| Formula | Space group | Case | Method | Remark | Result | lab value |
|---|---|---|---|---|---|---|
| cubic VMgF$_{6}$ | Fm$\bar{3}$m | - | GGA-PBEsol | - | average DOS within approximately ±0.2 eV of the Fermi level 0.891 states/eV per atom; spin polarisation near the Fermi level 100 %; largest on-site spin moment 0.963 Bohr magnetons | - |
| monoclinic YSrF$_{5}$ | C2/c | - | PET-MAD-S 1.6 (machine-learned potential) | - | lowest optical-branch frequency at the BZ center (negative for an imaginary mode) 43.89 cm^-1 | - |
| rhombohedral Na$_{3}$NO$_{3}$Se | R3c | - | vdW-DF-cx | doubtful: it includes the strain energy of another functional's geometry | formation energy -0.89 eV/atom | - |
| rhombohedral AgRuF$_{6}$ | R$\bar{3}$ | - | r²SCAN | doubtful | m$_{e}$* 1.94 mₑ | - |
| monoclinic C$_{4}$H$_{12}$Cl$_{2}$PtS$_{2}$ | P2$_{1}$/c | at 1 GPa | HSE06+D3 | - | longest C–neighbour distance in the first coordination sphere 1.089 Å; volumetric change -7.112 % | - |
| ZrAgZn2 | Fm-3m | - | r²SCAN | - | average DOS within approximately ±0.2 eV of the Fermi level 0.426 states/eV per atom; mean Fermi speed 5.434 10⁵ m/s | - |
| triclinic SnHf$_{2}$In$_{4}$O$_{12}$ | P1 | - | GGA-PBEsol | - | formation energy -2.28 eV/atom | - |
| orthorhombic Zn$_{2}$Pb$_{2}$S$_{3}$Te | Amm2 | at 1 GPa | HSE | - | V/N 27.4 A^3/atom | - |
| orthorhombic copper indium sulfide | Fdd2 | I-42d order | evGW0@r2SCAN | - | theoretical band-gap energy 0.52 eV | CuInS2 (I-42d): band gap 1.53 eV (bulk) |
| orthorhombic HfAgScSe$_{4}$ | Imma | - | SCAN+rVV10 | doubtful: it includes the strain energy of another functional's geometry | formation energy -1.34 eV/atom | - |
| TiVCr2N4 | Pmmm | - | PET-OMat-S (machine-learned potential) | - | formation energy -0.92 eV/atom | - |
| FeSn2TaO8 | Immm | - | MACE-MPA-0 (machine-learned potential) | not the ground state | G$_{VRH}$ 85.31 GPa; Young's modulus E in the Hill approximation 221.2 GPa; Poisson's ratio (Voigt–Reuss–Hill average) 0.296; longitudinal wave velocity of the polycrystalline aggregate 6.534 km s⁻¹; aggregate shear-wave velocity V$_{S}$ 3.516 km s⁻¹; Debye temperature derived from elastic moduli 509.4 K | - |
| Al5PtPd2 | I4/mmm | on the lattice of Al5PtNi2 | PET-OMat-S (machine-learned potential) | - | G$_{VRH}$ 63.46 GPa; Young's modulus E in the Hill approximation 173.5 GPa; C$_{11}$ 294.2 GPa; C$_{12}$ 164.3 GPa; C$_{13}$ 198.2 GPa; C$_{33}$ 254.2 GPa | - |
| monoclinic Zn$_{2}$BeMg$_{3}$S$_{6}$ | Cm | - | r²SCAN | - | directionally averaged hole effective mass (harmonic mean) 0.782 mₑ | - |
| hexagonal zirconium(IV) sulfide | P6$_{3}$mc | +1% biaxial strain in the (0001) plane, other dimensions held | rev-vdW-DF2 | - | m$_{e}$* 0.69 mₑ | - |
| Cd2ZnS2Te | P3m1 | +0.75% uniaxial strain along [1-100] | PET-OMat-S (machine-learned potential) | - | strain energy per atom 0.197 meV atom⁻¹; stress along the uniaxial loading direction (positive for tension) 0.309 GPa | - |
| orthorhombic CdGd$_{3}$Mg$_{2}$ | Cmmm | on the lattice of Mg2Gd3In | GGA-PBEsol | - | average DOS within approximately ±0.2 eV of the Fermi level 1.165 states/eV per atom; spin polarisation near the Fermi level -8.41 %; largest on-site spin moment 6.963 Bohr magnetons | - |
| orthorhombic NiLa$_{2}$P | Pnma | - | SevenNet-0 (machine-learned potential) | - | formation energy -0.91 eV/atom | - |
| cubic iron | Fm$\bar{3}$m | - | PBEsol+DMFT | - | largest lasting magnetic moment of any d shell in the paramagnetic regime 0.612 Bohr magnetons; maximum equal-time d-shell moment 1.912 Bohr magnetons; quasi-particle mass in units of the bare band mass 1.882 | - |
| 2H-silicon | - | +0.75% shear strain between [11-20] and [0001] | GGA-PBEsol | doubtful: the gap is so narrow that the bands may be inverted | directionally averaged hole effective mass (harmonic mean) 0.262 mₑ | unstrained Si (phase not stated): hole mass 0.16 m_e (lowest hole mass) |
| orthorhombic LiSb$_{3}$O$_{4}$Br$_{2}$ | Amm2 | +2% biaxial strain in the (100) plane, other dimensions held | r²SCAN | - | directionally averaged hole effective mass (harmonic mean) 1.037 mₑ; strain energy per atom 5.494 meV atom⁻¹; mean biaxial stress (tension positive) 2.338 GPa | - |
| NiNb | Pm-3m | - | r²SCAN | - | V/N 14.3 A^3/atom | - |
| monoclinic SnPb$_{2}$SrTe$_{3}$S | Pm | +1% uniaxial strain along [100] | r²SCAN | - | m$_{e}$* 0.35 mₑ | - |
| orthorhombic AlLaC | Cmcm | - | r2SCAN+SOC | - | average DOS within approximately ±0.2 eV of the Fermi level 0.170 states/eV per atom | - |
| cubic Na$_{3}$TeF | Pm$\bar{3}$m | - | HSE | - | V/N 20.6 A^3/atom | - |
| hexagonal LiCaGe | P6$_{3}$/mmc | - | r²SCAN | - | volumetric mass density 3.081 g cm⁻³; mean nearest-neighbor separation 2.839 Å; lattice parameter a 4.615 Å; c 6.992 Å; ⟨d⟩ from the Li site to its 3 NNs 2.665 Å | - |
| YSc2Hf3C5N | P1 | - | GGA-PBEsol | - | average DOS within approximately ±0.4 eV of the Fermi level 0.374 states/eV per atom | - |
| Mg3Y2Lu2Co2 | C2/m | C2/m order with 75% unlike pairs | r²SCAN | - | formation energy -0.10 eV/atom | - |
| monoclinic molybdenum diselenide | C2/m | at 0.5 GPa | r2SCAN+rVV10 | - | V/N 20.8 A^3/atom | - |
| rhombohedral TaLu$_{6}$O$_{12}$ | R$\bar{3}$ | -2% biaxial strain in the (0001) plane | PET-OMat-S (machine-learned potential) | - | V/N 12.5 A^3/atom | - |
| orthorhombic InFe$_{5}$ | Cmmm | - | mBEEF | - | spin polarisation near the Fermi level -40.77 %; largest on-site spin moment 2.836 Bohr magnetons | - |
| tetragonal FeCuCa$_{2}$O$_{3}$Se | P4/nmm | - | HSE | - | magnetic moment per atom 0.62 μ_B/atom | - |